Q: What does DFT (PBEsol) give for the (0001) face of TlPa3O8 (R-3m, rhombohedral)?
A: The surface formation energy is 0.2 J/m2.

Q: What does r²SCAN+rVV10 give for the (120) face of Li3Ni2ZnAs3 (Amm2, orthorhombic) (non-spin-polarized)?
A: The surface formation energy is 1.0 J/m2.

Task: estimate the DFT (r2SCAN) result for the (13-1) surface of Sc2Ti2O7 (C2/m).
Answer: surface formation energy 1.2 J/m2

Task: estimate the r²SCAN+rVV10 result for the (100) surface of AgTe3 (Im-3m).
Answer: surface formation energy 0.4 J/m2

Task: estimate the DFT (r2SCAN) result for the (100) face of Sc3ZrAs4 (Pm-3m, cubic).
Answer: surface formation energy 0.7 J/m2

Q: What does DFT (r2SCAN) give for the (110) face of Cu3AsSe4 (I-42m, tetragonal)?
A: The surface formation energy is 0.3 J/m2.

Task: estimate the r²SCAN+rVV10 result for the (0001) face of CsLaO2 (R-3m, rhombohedral).
Answer: surface formation energy 0.5 J/m2

Task: estimate the DFT (r2SCAN) result for the (0001) surface of Ag3ScSb2S6 (R-3).
Answer: surface formation energy 0.4 J/m2

Task: estimate the DFT (r2SCAN) result for the (110) face of NaCu4Cd2ZnGa4 (P4/mbm, tetragonal).
Answer: surface formation energy 0.8 J/m2

Task: estimate the r²SCAN+rVV10 result for the (121) face of Mg2GeTe4 (Pnma, orthorhombic).
Answer: surface formation energy 0.4 J/m2

Q: What does DFT (r2SCAN) give for the (100) face of ordered AlSb0.5As0.5 (Pmn21, orthorhombic)?
A: The surface formation energy is 0.6 J/m2.

Task: estimate the DFT (r2SCAN) result for the (11-20) face of ScNb3O6 (P6322, hexagonal).
Answer: surface formation energy 1.9 J/m2

Task: estimate the DFT (r2SCAN) result for the (013) face of Re2P (Pnma, orthorhombic).
Answer: surface formation energy 2.5 J/m2

Q: What does DFT (r2SCAN) give for the (10-1) face of Ca9Si4O16(O2) (P21/c, monoclinic) (remark: may be polar)?
A: The surface formation energy is 1.3 J/m2.

Q: What does r²SCAN+rVV10 give for the (110) face of scheelite-type silver perrhenate?
A: The surface formation energy is 0.5 J/m2.

Task: estimate the DFT (PBEsol) result for the (011) surface of Lu2Co2Ga (Immm) (no spin).
Answer: surface formation energy 1.7 J/m2

Task: estimate the DFT (r2SCAN) result for the (331) face of half-Heusler LiInSn.
Answer: surface formation energy 0.6 J/m2

Task: estimate the DFT (r2SCAN) result for the (0001) face of Li2CaHf2N4 (R-3m, rhombohedral).
Answer: surface formation energy 0.5 J/m2

Task: estimate the DFT (r2SCAN) result for the (10-13) surface of ZrPd3 (P63/mmc).
Answer: surface formation energy 1.9 J/m2

Q: What does DFT (r2SCAN) give for the (011) face of MnAl2O5 (Cmcm, orthorhombic)?
A: The surface formation energy is 1.3 J/m2.

Task: estimate the DFT (r2SCAN) result for the (111) surface of In4GeS4 (Pa-3).
Answer: surface formation energy 0.6 J/m2

Task: estimate the DFT (r2SCAN) result for the (103) surface of Na4ZnWN4 (I222) (remark: may be polar).
Answer: surface formation energy 1.0 J/m2

Task: estimate the DFT (r2SCAN) result for the (041) surface of YFeAl2 (Cmcm).
Answer: surface formation energy 1.4 J/m2

Q: What does DFT (r2SCAN) give for the (210) face of ZrBi2 (Pnma, orthorhombic)?
A: The surface formation energy is 0.6 J/m2.

Q: What does r²SCAN+rVV10 give for the (11-20) face of Au5In (R32, rhombohedral)?
A: The surface formation energy is 1.1 J/m2.

Q: What does r²SCAN+U give for the (01-12) face of Ni3MnO6 (R3, rhombohedral) (remark: may be polar)?
A: The surface formation energy is 1.4 J/m2.

Task: estimate the DFT (r2SCAN) result for the (10-10) face of CaBe3O4 (P-62c, hexagonal) (remark: perhaps lowered by a distortion).
Answer: surface formation energy 1.1 J/m2

Task: estimate the DFT (r2SCAN) result for the (010) face of MgZn2Be3S6 (Pna21, orthorhombic).
Answer: surface formation energy 0.5 J/m2

Q: What does DFT (r2SCAN) give for the (10-14) face of Hg3Al2C (P63/mmc, hexagonal) (remark: perhaps lowered by a distortion)?
A: The surface formation energy is 0.6 J/m2.

Q: What does DFT (r2SCAN) give for the (001) face of Cu2W4O13 (P-1, triclinic)?
A: The surface formation energy is 0.5 J/m2.

Q: What does r²SCAN+rVV10 give for the (210) face of BaAl2Te4 (P4/nbm, tetragonal)?
A: The surface formation energy is 0.4 J/m2.

Q: What does DFT (r2SCAN) give for the (001) face of FeRhPt4 (P2/m, monoclinic)?
A: The surface formation energy is 1.2 J/m2.